Q: What does PBE0-D3(BJ)//ωB97X-D3(BJ) give for the gas-phase dissociation HfF4(NH3) → HfF3(NH3) + F (remark: not checked against measurements)?
A: The bond dissociation energy at 0 K is 6.86 eV.

Task: estimate the PBE0-D3(BJ)//ωB97X-D3(BJ) result for the gas-phase dissociation TiEt → Ti + C2H5 (remark: not checked against measurements; a ground state's spin is unsure).
Answer: bond dissociation energy at 0 K 2.20 eV

Task: estimate the B2GP-PLYP-D3(BJ)//ωB97X-D3(BJ) result for cleavage of the MoCl2–Cl bond in gas-phase MoCl3 (remark: not checked against measurements).
Answer: bond dissociation energy at 0 K 3.99 eV

Q: What does PBE0-D3(BJ)//ωB97X-D3(BJ) give for the gas-phase dissociation SiH(NEt2) → SiH + NEt2 (remark: not checked against measurements)?
A: The bond dissociation energy at 0 K is 3.89 eV.

Q: What does ωB97M-V//ωB97X-D3(BJ) give for cleavage of the IrH2–F bond in gas-phase IrH2F (remark: not checked against measurements)?
A: The bond dissociation energy at 0 K is 4.06 eV.

Task: estimate the PBE0-D3(BJ)//ωB97X-D3(BJ) result for the gas-phase dissociation WBr3 → WBr2 + Br (remark: not checked against measurements).
Answer: bond dissociation energy at 0 K 3.81 eV

Q: What does ωB97M-V//ωB97X-D3(BJ) give for cleavage of the SF2–Br bond in gas-phase SF2Br (remark: not checked against measurements)?
A: The bond dissociation energy at 0 K is 0.44 eV.

Task: estimate the CCSD(T)//ωB97X-D3(BJ) result for cleavage of the C2H3F–F bond in gas-phase CH2FCHF (parent molecule: 1,2-difluoroethyl radical) (remark: not checked against measurements).
Answer: bond dissociation energy at 0 K 1.88 eV